DFT results

Calculations on rhombohedral Sc₃Ni₇Al₂ in No. 166 with r²SCAN yield an absorption cross section per unit volume of a small sphere in water from 400 to 700 nm of 19 μm²/μm³ and an absorption cross section per unit volume of a small sphere in water from 700 to 1350 nm of 3.9 μm²/μm³.
With r²SCAN, we obtain for tetragonal Co₂CuGe in No. 139 a magnitude of the Cu quadrupole coupling constant of 2.81 MHz, a Cu NQR frequency ν_NQR (highest line) of 1.41 MHz, a Vzz(Ge) of -1.39 ×10²¹ V/m², a η of the EFG at Ge of 0.00, a magnitude of the Ge quadrupole coupling constant of 6.57 MHz and a Ge NQR frequency ν_NQR (highest line) of 1.09 MHz.